Simulation summary

| Formula | Symmetry | System | Method | Remark | Result | experiment |
|---|---|---|---|---|---|---|
| InAl₂As₃(100) slab | Pmn2₁, No. 31 | 12.3 Å thick film | PET-OMat-S (machine-learned potential) | - | surface energy σ 0.58 J/m^2 | - |
| Hf₃Zr₆N | Cmc2₁, No. 36 | point defect F_{N}, site fraction 1/4 | SevenNet-l3i5 (machine-learned potential) | - | substitution energy E_sub 0.34 eV | - |
| VRh4Pt4 | I4/mmm | - | HISS | - | D(E) averaged from about 0.2 eV below to about 0.2 eV above EF 0.512 states/eV per atom | - |
| 4H-Ag(101̄1) slab | P6₃/mmc, No. 194 | 9.0 Å thick film | EAM (force field) | - | surface energy σ 0.68 J/m^2 | Ag (Fm-3m): mean surface energy 1.14 J/m² (crystal-vapour) |
| YCu₂Ga₂(100) slab | P4/nmm, No. 129 | 8.1 Å thick film | r2SCAN+SOC | - | electron work function 4.15 eV | - |
| VRhSb | F4̄3m, No. 216 | - | DFT (PBEsol) | - | cell volume per atom 18.0 Å³ per atom | - |
| La₃Pt₃InGa₂ | Amm2, No. 38 | - | MACE-MPA-0 (machine-learned potential) | - | cell volume per atom 22.8 Å³ per atom | - |
| Ta₃Nb₂TiC₆ | P1, No. 1 | - | r2SCAN meta-GGA | - | unit-cell edge length a 3.147 Å; lattice parameter b 5.447 Å; cell length c 8.322 Å | - |
| Li6Nb2O7 | P-1 | P substituting for O (site 3 of 4), 14.3% P | PBEsol+DMFT | - | largest lasting magnetic moment of any d shell in the paramagnetic regime 0.282 μB; largest instantaneous d-shell magnetic moment 1.495 μB | - |
| Ti2Mo2Rh | I4/mmm | (110) surface, 4.4 Å film | HSE06 hybrid DFT | - | electron work function 4.24 eV | - |
| TaW₃Se₈ | Imm2, No. 44 | point defect Ta_{W} (q = 0) (site 2 of 2), 24 atoms/cell | rVV10 | - | D(E) averaged from about 0.4 eV below to about 0.4 eV above EF 0.366 states/eV per atom | - |
| InAl₄P₂As₃(010) slab | Cm, No. 8 | 8.0 Å thick film | HISS | doubtful: it includes the strain energy of another functional's geometry | surface energy σ 0.88 J/m^2 | - |
| ZnVO₃(001) slab | P1̄, No. 2 | 15.0 Å thick film | vdW-DF-C09 | - | conduction band minimum below the vacuum level 4.18 eV | - |
| NaAgCdSe2 | P3m1 | - | PET-MAD-S 1.6 (machine-learned potential) | - | elastic constant C44 10.33 GPa; Poisson's ratio (Voigt–Reuss–Hill average) 0.310; longitudinal wave velocity of the polycrystalline aggregate 3.084 km s⁻¹; S-wave velocity of the polycrystalline material 1.618 km s⁻¹; elastic Debye temperature θD 186.5 K | - |
| pyrochlore-type La₂Zr₂O₇ | - | point defect As_{O} (next to 4 La), site fraction 1/28 | HSEsol | - | calculated max. energy gap near EF 2.417 eV; calculated E_LUMO − E_HOMO 1.365 eV; total spin magnetic moment of the cell 1 μB; highest spin moment of any atom 0.470 μB | - |
| ScNiAlN(101) slab | P4/nmm, No. 129 | 9.4 Å thick film | DFT (PBEsol) | - | D(E) averaged from about 0.2 eV below to about 0.2 eV above EF 0.492 states/eV per atom | - |
| TaPd3 | P63/mmc | (10-11) surface, 13.2 Å film | r2SCAN meta-GGA | - | surface energy σ 2.14 J/m^2 | - |
| AgGa₂AsTe₂ | I4̄m2, No. 119 | - | DFT (PBEsol) | doubtful: it relaxed to a cell whose proportions differ from the given one's by over 8% | arithmetic mean of the Voigt and Reuss shear moduli 21.25 GPa; VRH Young's modulus 56.53 GPa; elastic constant C11 86.94 GPa; elastic constant C12 31.23 GPa; elastic constant C13 45.72 GPa; elastic constant C33 80.32 GPa | - |
| In₅PAs₄ | Imm2, No. 44 | - | r2SCAN meta-GGA | doubtful: the gap is so narrow that the bands may be inverted | electron effective mass m* 0.02 mₑ | - |
| PtPd₆Cu | P4/mmm, No. 123 | point defect Cu_{Pt} (q = 0), 32-atom supercell, referenced to the pure elements | r2SCAN meta-GGA | - | E_form -0.25 eV | - |
| BaTlAs | P3m1, No. 156 | - | r2SCAN meta-GGA | - | cell volume per atom 33.8 Å³ per atom | - |
| Pb₄Sn₂S₃Se₃ | Pmm2, No. 25 | point defect V_{S} (q = 0) (site 1 of 3), 24 atoms/cell | DFT-LDA | - | calculated E_LUMO − E_HOMO 0.000 eV | - |
| Cs₂LuAgF₆ | Fm3̄m, No. 225 | - | r2SCAN meta-GGA | - | ΔEf -3.22 eV atom⁻¹ | - |
| Cu₂CrS₄ | - | point defect Au_{Cu} in a sheet, site fraction 1/8 | r2SCAN-L | - | conduction band minimum below the vacuum level 5.14 eV | - |